Computed values

Ir2TlP2 in I4/mmm; r2SCAN+rVV10; crystallographic density Dx 10.91 g cm⁻³; E_hull (compound itself excluded from the hull) 113 meV per atom; cohesive energy per atom 5.33 eV/atom; density of states at the Fermi level 0.18 per eV per atom
CsCo3O6 in P-31m; DFT-r2SCAN; volume per atom 14 Å³/atom
KPb2F5 in Imm2, no. 44; DFT-r2SCAN; net magnetization 0.0 μ_B/atom
2H-C (thickness 20 µm, doping 4E15 cm⁻³); VASP (mBJ); reverse breakdown voltage VBR 3790 V; electric field at αn = 10⁴ cm⁻¹ 6.21 MV/cm; impact ionisation threshold for holes 7.21 eV
Ba2CuNiN2 in Pmmm, (010) surface, another cut, no spin; DFT-r2SCAN; surface energy γ 1.0 J m-2
NaCaAs in Pnma, no. 62; r2SCAN+rVV10; volume per atom 24 Å³/atom
BaEuO2 in P4/nmm, no. 129; DFT-r2SCAN; crystallographic density Dx 7.11 g cm⁻³; E_hull (compound itself excluded from the hull) 48 meV per atom; cohesive energy per atom 5.32 eV/atom; density of states at the Fermi level 0.42 per eV per atom
MoSe2: monolayer MoSe2 with 3 H added and 2 Se removed, structure 9f8c53; our DFT code (PBEsol); energy referenced to the starting point -2.60 eV